Formula  Symmetry  System  Functional  Remark  Result
bare C54-TiSi2(001)  -  N atom (in C2H6N; bonded to 2 C, and to Ti of the surface) of reacted Ta(NMe2)5 (split into C8H24N4Ta (on Si and Ti) and C2H6N (on Ti)), coverage 0.64 per nm²  PBEsol ΔSCF on r2SCAN+rVV10 geometries  not checked against measurements; the thin slab distorts; the surface is metastable, as it has a lower form; other products may be lower  core-level N 1s binding-energy shift (relative to N bonded to 2 C and Ta in gaseous Ta(NMe2)5, a mean over 5 such atoms, after adding the adsorbate-free surface's work function) -1.37 eV
gas-phase dissociative electron attachment e⁻ + CoH(iPr-amd) → Co(iPr-amd)⁻ + H  -  iPr-amd: N,N'-diisopropylacetamidinato  B2GP-PLYP-D3(BJ)//ωB97X-D3(BJ)  not checked against measurements; a ground state's spin is unsure  0 K thermochemical limit for the reaction 2.78 eV
amorphous hydrogenated silicon carbide (a-SiC:H) containing 42 at.% hydrogen (Si40C44H60 model)  -  reaction Si-C + H2S → Si-SH + H-C of one molecule with one Si-C bond, at one 1.86 Å bond picked as typical, with the attacked Si bonded to 1 H and 3 C, and the leaving C to 4 Si at angles of 95°, 104° and 109° to the bond  r2SCAN+rVV10  barely checked against measurements; the glass is a bond-switching model; probably about 0.2 eV too low, to judge by coupled cluster on molecules  transition-state energy relative to the gas-phase molecule and pristine glass 3.25 eV; activation barrier ΔE‡ referenced to the molecule's most stable precursor state at the bond 2.78 eV
ZnO (zinc monoxide)  -  Ru_{Zn} center, charge 0, spin 2, about Cs symmetry  PBEsol on HSE06 geometries  -  total net spin on oxygen atoms 0.79 electrons; total net spin on ruthenium atoms 3.11 electrons; total net spin on zinc atoms 0.10 electrons
non-crystalline HfO2 carrying 6.7 fluorine atoms per nm² of surface  -  surface O atom (bonded to H and 3 Hf; 3.3 Å below the adsorbate-free surface's top heavy atom) beside reacted HBr (split into Br (on Hf) and H (on O)), coverage 0.84 per nm²  PBEsol ΔSCF on r2SCAN+rVV10 geometries  its lab check passed, but had no case like this; one small patch, and a learned potential made the glass; the surface is metastable, as it has a lower form; other products may be lower  EB(O 1s) (adsorbate-free surface E_vac = 0, calibrated to one experimental line) 537.96 eV; O 1s CLS relative to the substrate component 2.18 eV
adsorbed Zn 6-mer on clean rutile-type TiO2(110)  -  lowest form found, unreacted with the surface  PBEsol  the same calculation in r2SCAN+rVV10 missed its lab check; depends on the slab's thickness  energy gain per atom on clustering of isolated adatoms (positive if clustering is favourable) 0.68 eV; energy to remove one atom from the cluster as an isolated adatom 0.83 eV; excess energy per atom relative to the bulk metal 0.65 eV; per-atom atomization energy of the supported cluster, to free atoms and the bare surface 0.93 eV; fragmentation energy into adsorbed clusters of 4 and 2 atoms 0.20 eV; fragmentation energy into adsorbed clusters of 3 and 3 atoms -0.19 eV
C adatom on Rh(111)  -  -  RPBE  not checked against measurements  adsorption energy referenced to the isolated gas-phase atom (negative if bound) -6.999 eV
monoclinic zirconium(IV) oxide  -  H_{i}-C_{O}, charge +3, on the O site with 3 Zr at 2.05 to 2.16 Å, atom: O with 1 C at 1.46 Å and 3 Zr at 2.17 to 2.30 Å, 1.5 Å from the defect  HSE06 ΔSCF on r2SCAN geometries  such values missed their lab check  O 1s binding energy shift with respect to the corresponding site in the pristine bulk 2.50 eV; O 1s core-level binding energy shift relative to the average over O sites in the perfect crystal 2.25 eV
clean Ru(0001)  -  Co atom (bonded to 4 C and Co, and to 2 Ru of the surface; one of 2 alike) of intact adsorbed dicobalt hexacarbonyl tert-butylacetylene, coverage 0.63 per nm²  RPBE ΔSCF on r2SCAN+rVV10 geometries  not checked against measurements; partly dissociated, with a bond stretched by over 18%; less sure for a transition metal in a compound  core-level Co 2p3/2 binding-energy shift (relative to Co bonded to 5 C and Co in gaseous CCTBA, after adding the adsorbate-free surface's work function) -2.62 eV
InP (indium monophosphide)  -  O_{P}-O_{P}, charge 0, C2v symmetry, local vibrational mode: the 4th highest of 5, shared by the defect's O and O  r2SCAN  -  harmonic isotopic frequency shift on replacing ¹⁶O with ¹⁸O at both O sites of the defect -17.8 cm-1
polar orthorhombic (Pca21) ZrO2 with Sn on 6.25% of the cation sites  -  (111) film at +2% biaxial strain, one quasi-random Zr30Sn2O64 cell, lowest unconstrained path found for polarization reversal in 32 formula units  LDA  not checked against measurements; the saddle is unconfirmed  transition-state energy for polarization switching, relative to the initial polar state 18.9 meV per formula unit
Cu on Si's site near the interface of pseudomorphic Si0.75Ge0.25 on Si(001)  -  2.0 Å into the Si0.75Ge0.25 from interface 1, at a site bonded to 4 Si  HSE06  one site in one model; this method missed its lab check  Fermi contact coupling of 63Cu at the atom carrying the most spin, charge state 0 -56.5 MHz
amorphous oxide of In and Zn in the atomic ratio 1:1  -  O atom (bonded to 3 In and 2 Zn; 3.31 Å from the defect) at an O vacancy holding one H (charge +1; as H on metal; the missing O was bonded to 3 In; nearest metals In at 1.9 Å, In at 2.3 Å, In at 2.6 Å, Zn at 3.3 Å and Zn at 3.3 Å)  r2SCAN  not checked against measurements; a learned potential made the glass; includes a lasting rearrangement of the glass; without the cell's charged background, about 0.2 eV higher per unit of positive charge; with the core hole its sign may differ  initial-state O 1s core-level binding energy shift relative to the O average in the defect-free film -0.04 eV; O 1s binding energy shift in the initial-state approximation, relative to the same atom without the defect 0.10 eV
clean Co(0001)  -  surface Co atom (bonded to 9 Co, and to I of the adsorbate; 0.1 Å above the adsorbate-free surface's top heavy atom; one of 4 alike) beside intact adsorbed SiH2I2, coverage 1.19 per nm²  r2SCAN on r2SCAN+rVV10 geometries  at best metastable, as a reacted form is lower  Bader atomic charge q(Co) in the electronic ground state -0.01 e; q_Bader(Co) with the core hole (hole charge included) -0.09 e; Co atomic spin moment (ground state) 1.76 μ_B; local spin magnetic moment on Co in the core-hole state 0.46 μ_B
NbN  Fm-3m  in uniaxial strain normal to (111), lateral lattice held  RPBE  in r2SCAN the structure is unstable, or nearly so, even before it's strained  σ_true (tension, ε = 1.2%) 4.39 GPa; σ_true (tension, ε = 3%) 10.6 GPa; σ_true (tension, ε = 6%) 20.1 GPa; σ_true (tension, ε = 9%) 27.9 GPa; σ_true (tension, ε = 12%) 34.3 GPa; σ_true (tension, ε = 15%) 39.2 GPa
amorphous Si28B6P4O75 (BPSG, 3 B : 2 P : 14 Si)  -  reaction B-O + H2S → B-SH + H-O of one molecule with one B-O bond, at one 1.37 Å bond picked for a low transition state, with the attacked B bonded to 3 O, and the leaving O to 1 B and 1 Si at an angle of 118° to the bond  transition-state theory on r2SCAN+rVV10  not checked against measurements; the glass is a bond-switching model; the attacked bond doesn't fully break; a higher saddle may lie on the way; no tunnelling or back reaction  log10 of the pre-exponential factor in s⁻¹ at 25 °C, including the zero-point contribution 12.5; log10 rate coefficient (s⁻¹, molecule already at the bond, 400 °C) 0.7; log10 per-bond rate (s⁻¹, equilibrated with 1 bar of gas, 400 °C) -2.9; log10 of the pre-exponential factor in s⁻¹ at 400 °C, including the zero-point contribution 11.9; log10 rate coefficient (s⁻¹, molecule already at the bond, 900 °C) 5.3; log10 per-bond rate (s⁻¹, equilibrated with 1 bar of gas, 900 °C) 0.5